HSE06 predicts that a (100)-oriented Ac1 O1 P1 Zn1 surface [P4/nmm, no. 129] (18.3 Å thin film) has a surface formation energy of 0.9 J/m².

HSE06 predicts that the (001) surface of Nb3N [Pnma] (8.1 Å film) (remark: doubtful: it includes the strain energy of another functional's geometry) has a surface formation energy of 2.8 J/m².

HISS predicts that the (11-20) surface of V4InC2As [P-6m2] (7.6 Å film) (remark: doubtful: it includes the strain energy of another functional's geometry) has a surface formation energy of 2.3 J/m².

HSE06 predicts that a (100)-oriented Al1 As3 In2 surface [C2, no. 5] (6.3 Å thin film) has a surface formation energy of 0.7 J/m².

PET-OMAD-S (machine-learned potential) gives the (11-20) surface of Au2SnSb [R-3m] (4.1 Å film) a surface formation energy of 0.6 J/m².

EAM (force field) gives the (100) surface of ZrAgAl [I4mm] (10.6 Å film) a surface formation energy of 1.3 J/m².

HSE06 predicts that the (010) surface of Ti2TaMo6 [C2/m] (6.6 Å film) (remark: doubtful: it includes the strain energy of another functional's geometry) has a surface formation energy of 3.2 J/m².

PET-OMat-S (machine-learned potential) predicts that the (11-20) surface of Sc3HfC2Sb2 [P3m1] (5.1 Å film) has a surface formation energy of 1.5 J/m².

PBEsol predicts that a (010)-oriented Co5 Cr1 surface [Amm2, no. 38] (4.9 Å thin film) has a surface formation energy of 3.2 J/m².

HSE06 gives a (10$\bar{1}$0)-oriented Co4 Ir1 Pt1 surface [P$\bar{3}$m1, no. 164] (9.0 Å thin film) (remark: doubtful: it includes the strain energy of another functional's geometry) a surface formation energy of 1.8 J/m².

HISS predicts that a (001)-oriented Al1 Pd4 surface [P2$_{1}$3, no. 198] (13.2 Å thin film) (remark: doubtful: it includes the strain energy of another functional's geometry) has a surface formation energy of 1.5 J/m².

PBEsol predicts that a (010)-oriented Bi1 I1 Se1 surface [Pnma, no. 62] (4.2 Å thin film) has a surface formation energy of 0.2 J/m².

HISS predicts that a (010)-oriented Ga1 O1 surface [Immm, no. 71] (9.9 Å thin film) (remark: doubtful: it includes the strain energy of another functional's geometry) has a surface formation energy of 0.6 J/m².

optPBE-vdW predicts that a (10$\bar{1}$0)-oriented Co2 Pd1 surface [P$\bar{6}$2m, no. 189] (15.5 Å thin film) (remark: doubtful: it includes the strain energy of another functional's geometry) has a surface formation energy of 1.9 J/m².

PBEsol predicts that the (100) surface of SrPd2GaSn [P4/nmm] (4.6 Å film) has a surface formation energy of 0.9 J/m².

MACE-MPA-0 (machine-learned potential) gives the (11-20) surface of SrCuBi [P63/mmc] (4.6 Å film) a surface formation energy of 0.6 J/m².